DFT results

## HfZrS3Se in Cm
PET-OMat-S+D3(BJ) (machine-learned potential) results
lowest optical phonon frequency at Γ (imaginary shown as negative): 60.88 cm⁻¹

## CsRbSnI6 in F-43m
PBEsol results
calculated largest Eg near the Fermi energy: 1.878 eV
calculated HOMO-LUMO gap: 0.000 eV

## orthorhombic Ag2SO4 in Fddd
HSE06@PBE results
calculated minimum direct band gap: 3.092 eV

## (110)-oriented rocksalt YN surface in Fm-3m, 10.4 Å thick
PBE results
EA: 2.3 eV

## Y2Ge2O7 in C2/m
LDA results
remark: doubtful: it includes the strain energy of another functional's geometry
heat of formation: -2.9 eV per atom

## Ga6P5As in C2
PBE results
calculated minimum direct band gap: 1.322 eV

## (11-20)-oriented In2GaAlSb4 surface in P3m1, 11.2 Å thick
PBEsol results
calculated minimum direct band gap: 0.889 eV

## Nb2VCN2 in Amm2
WC results
density of states N(E) averaged over approximately EF ± 0.4 eV: 0.501 states/eV per atom